First-principles data

| formula | symmetry | method | result |
|---|---|---|---|
| YInN₂ | P4/mmm | DFT (PBE) | K_0 151 GPa |
| TaSbF | P3m1 | rev-vdW-DF2 | formation enthalpy -0.82 eV atom⁻¹ |